Computed values

interstitial H in amorphous In-Sn-Zn oxide (In:Sn:Zn = 1:1:1), mean over O sites bonded to 1 Sn + 2 Zn by DFT (r2SCAN) (remark: a learned potential made the glass; not checked against measurements) => site energy relative to the O-site mean in charge state +1 -0.40 eV
interstitial H in amorphous In-Si oxide (In:Si = 14:1), mean over O sites bonded to 4 In by DFT (r2SCAN) (remark: a learned potential made the glass; not checked against measurements) => site energy relative to the O-site mean in charge state +1 0.07 eV